(0001) ilmenite-type LiTaO<sub>3</sub> surface, 19.3 Å film; DFT (PBE); electron affinity: 2.21 eV
(11-20) YAlO<sub>3</sub> surface (R-3c), 10.6 Å film; BLYP; electron affinity: 2.02 eV
rock-salt ScN (Fm-3m), (001) surface, 11.3 Å film; DFT (PBE); electron affinity: 3.51 eV
In<sub>3</sub>GaSe<sub>4</sub>, atomically thin sheet; DFT (PBEsol); electron affinity: 4.26 eV
(110) zinc-blende SnC surface (F-43m), 7.1 Å film, hydrogen-capped; HSE06@PBE; electron affinity: 2.11 eV
(100) MgZn<sub>3</sub>S<sub>4</sub> surface (Pmn2<sub>1</sub>), 9.6 Å film; HSE06@PBE; electron affinity: 3.01 eV
(11-20) InAlO<sub>3</sub> surface (R3m), 9.8 Å film; HSEsol; electron affinity: 4.02 eV
BaHfN2 (R3m), (11-20) surface, 9.1 Å film; DFT (PBE); electron affinity: 2.43 eV
(10-10) AlN surface, 10.8 Å film; DFT (PBEsol); electron affinity: 3.04 eV; vs lab value: AlN (wurtzite, P63mc): electron affinity 1.9 eV (298 K)
GaSe, sheet, under +2% of biaxial strain in its plane; DFT (r2SCAN); electron affinity: 3.88 eV
(11-20) Al<sub>3</sub>As<sub>2</sub>Sb surface (P3m1), 4.1 Å film; vdW-DF2; electron affinity: 3.54 eV
(11-20) MgCdZnO<sub>3</sub> surface (P3m1), 4.7 Å film; DFT (LDA); electron affinity: 4.73 eV
Ga2AlAs3 (P3m1), (11-20) surface, 6.0 Å film; PBE+D3; electron affinity: 4.90 eV
(010) MgCu<sub>2</sub>TiO<sub>4</sub> surface (C2/m), 6.1 Å film; DFT (PBE); electron affinity: 3.25 eV
Cd3Hg2Se5 (I-4m2), (100) surface, 4.3 Å film; DFT (LDA); electron affinity: 4.12 eV
WMoO<sub>6</sub> (Pm), atomically thin sheet, 1 layer; DFT (LDA) (remark: doubtful); electron affinity: 7.91 eV